As measured, bulk Nb2O5 (orthorhombic, Pbam) has a band gap of 3.5 eV.
Q: What does HSE06@PBE give for a niobium pentoxide(010) slab (Pmmn, orthorhombic) (12.9 Å film)?
A: The calculated direct band gap is 4.337 eV.